Calculated properties

crystal & system & functional & remark & result \\
\hline
saddle point for the gas-phase SnCl₃I + HI → SnCl₂I₂ + HCl protonolysis reaction & singlet path & ωB97X-D3(BJ) & - & length of the breaking Sn–Cl bond 2.50 Å; Mayer bond order of the scissile tin–chlorine bond 0.65; length of the breaking H–I bond 1.88 Å; Mayer bond order of the scissile hydrogen–iodine bond 0.49; r_Sn–I (forming bond) 2.92 Å; Mayer bond index for the forming Sn-I bond 0.64 \\
dried amorphous SiO2, with strained, exposed Si and 1.4 free OH per nm² & band of the bend of OH bonded to Si (mixed with the motion of the slab's own bonds; the higher in wavenumber of 2 such; one mode per cell), 1.5 nm² cell & r2SCAN+rVV10 & not checked against measurements; one small patch, and a learned potential made the glass & out-of-plane IR intensity per cell 89 km/mol \\
reaction Al(N(CH3)2)3* → Al(N(CH3)2)2* + N(CH3)2* on Al-terminated θ-CuAl2(001) precovered with 3.3 (Cp) per nm² & 1.83 nm² cell & harmonic transition-state theory on r2SCAN+rVV10//rev-vdW-DF2 & the same calculation in rev-vdW-DF2 missed its lab check on clean surfaces' barriers; the surface itself rearranges; the layer rearranges into a higher form than its reference, and a lower one may exist; the search may have missed a lower arrangement of the layer; may be too fast, as any rise to the separated fragments isn't counted & 200 °C forward rate constant, log10(k/s⁻¹) -9.6; 300 °C forward rate constant, log10(k/s⁻¹) -6.1; 400 °C forward rate constant, log10(k/s⁻¹) -3.6; log10(reaction probability per collision from the gas) at 300 °C, site blocking by the layer ignored -15.1 \\
ferroelectric orthorhombic HfO₂ & Co at an interstitial site & HSE06 & a lower state may be missing; less sure for a partly filled d or f shell; the host's gap may be too narrow; this method missed its lab check & (0/-2) thermodynamic transition level above the valence band edge 5.28 eV; (0/-2) thermodynamic transition level below the conduction band edge 0.81 eV; (-2/-3) thermodynamic transition level above the valence band edge 5.71 eV; (-2/-3) thermodynamic transition level below the conduction band edge 0.38 eV \\